DFT results

## tetragonal TcAl2 in #139
r2SCAN meta-GGA results
average volume per atom: 14 Å3/atom

## trigonal Ba2H3Cl in #164
r²SCANh results
net magnetic moment μ: 0.0 μB/atom

## tetragonal LaLuIr4P4 in #99
r2SCAN meta-GGA results
net magnetic moment μ: 0.0 μB/atom

## tetragonal K2HgSnTe4 in #121
r²SCAN+rVV10 results
net magnetic moment μ: 0.0 μB/atom

## cubic LiMgPdSb in #216
DFT (PBE) results
crystallographic density D_x: 5.93 g/cc
energy of cohesion: 2.85 eV atom⁻¹
N(E_F): 0.32 per eV per atom

## MgSeO4 in Cmcm
DFT (PBE) results
heat of formation: -1.4 eV atom⁻¹
experiment: MgSeO4 (phase not stated): formation enthalpy -968.51 kJ/mol (298 K)

## trigonal lithium gallate in #152
r2SCAN meta-GGA results
heat of formation: -2.1 eV atom⁻¹

## hexagonal MgMnVTe3 in #188, double counting: following, kelvin: 600
PBEsol+DMFT at 600 K results
magnetic-ion share of the DMFT DOS at the gap edge where that share is smaller (0 if gapless or if a wide band sets the gap): 37 %

## InGa3 in Pmn21
r2SCAN meta-GGA results
crystallographic density D_x: 6.27 g/cc
energy of cohesion: 2.71 eV atom⁻¹
N(E_F): 0.16 per eV per atom

## BaMgCu2P2 in P-3m1
r2SCAN meta-GGA results
heat of formation: -0.7 eV atom⁻¹

## Rb2MnF6 in Fm-3m
r²SCAN+U+rVV10 results
heat of formation: -2.9 eV atom⁻¹

## tetragonal NaMgAs in #129
DD-r²SCANH with spin-orbit coupling results
calculated band gap: 2.3 eV

## Cs2CaCoO4 in I-4
r²SCAN+U results
crystallographic density D_x: 4.35 g/cc
decomposition energy ΔE_d (compound minus competing phases): 86 meV/atom

## cubic Mn3GaC in #221
r2SCAN meta-GGA results
bulk modulus B: 115 GPa

## rhombohedral Ba3Er2O6 in #167
r2SCAN meta-GGA results
crystallographic density D_x: 7.25 g/cc
decomposition energy ΔE_d (compound minus competing phases): 14 meV/atom

## rhombohedral Na3Fe4O8 in #166
r2SCAN meta-GGA results
average volume per atom: 11 Å3/atom